Simulation summary

monoclinic Mg3In8 intermetallic (space group C2/m) was studied in DFT-r2SCAN, where its interband ε2 (3 eV) equals 4.4 and its interband ε2 (5 eV) equals 0.86. Within DFT-r2SCAN, rhombohedral lithium terbium yttrium sulfide Li4TbY3S8 (space group R-3m) (remark: 4f levels left out) is found to have a calculated band gap of 2.35 eV.